At the r2SCAN ΔSCF on r2SCAN+rVV10 geometries level, a surface Ga atom (bonded to 3 N, and to C of the adsorbate; 1.7 Å below the adsorbate-free surface's top heavy atom) beside reacted CO (turned into CH2NO (with NH2 from the slab, on Ga)) on GaN(10-10) with one NH2 adsorbed at each top-layer Ga site and one H at each top-layer N site (coverage 1.01 per nm²) (remark: its lab check passed, but had no case like this; its calibration, in a metal, may not carry over; other products may be lower) shows a binding energy E_b of the gallium 2p3/2 level with respect to the vacuum level of the surface without adsorbates (calibrated to one measured line) of 1121.12 eV.
According to PBEsol ΔSCF on r2SCAN+rVV10 geometries, a surface Ga atom (bonded to 4 O, and to N of the adsorbate; 1.9 Å below the adsorbate-free surface's top heavy atom) beside the adsorbed product of the step O-Sn(NMe2)3* + H2O → O-Sn(NMe2)2(OH)* + HNMe2 (earlier: Sn(NMe2)4 binds at O-H and loses NMe2 as HNMe2) on (010)-oriented β-Ga2O3 with a hydroxylated surface (terminal OH: 5.8 × 10¹⁴ cm⁻², bridging OH: 5.8 × 10¹⁴ cm⁻²) (coverage 0.73 per nm²) (remark: its lab check passed, but had no case like this; its calibration, in a metal, may not carry over; the product may have lower forms) has a binding energy E_b of the gallium 2p3/2 level with respect to the vacuum level of the surface without adsorbates (calibrated to one measured line) of 1122.29 eV.
According to r2SCAN ΔSCF on r2SCAN+rVV10 geometries, a Ga atom (in CH3Ga; bonded to C, and to 2 N of the surface) of reacted GaMe3 (split into CH3Ga (on N) and 2 × CH3 (on Si)) on bare (10-10)-oriented β-Si3N4 surface (coverage 0.76 per nm²) (remark: its lab check passed, but had no case like this; its calibration, in a metal, may not carry over; other products may be lower) has a binding energy E_b of the gallium 2p3/2 level with respect to the vacuum level of the surface without adsorbates (calibrated to one measured line) of 1123.84 eV.